Computed values

We ran r²SCAN on B2 AuCd [Pm-3m] (remark: not checked against measurements; the lattice has imaginary phonons at 295 K in one or more functionals) and found that its ρ₀λ figure of merit in the constant-mean-free-path approximation is 9.30 ×10⁻¹⁶ Ω m².

When HfCuSiAs [P4/nmm] (r2SCAN structure) is calculated with LAK, the (ρ₀λ)_a, constant mean free path is 22.9 ×10⁻¹⁶ Ω m², the ρ₀λ product along c (constant mean free path approximation) is 75.5 ×10⁻¹⁶ Ω m² and the ρλ (constant λ, from direction-averaged σ) is 29.9 ×10⁻¹⁶ Ω m².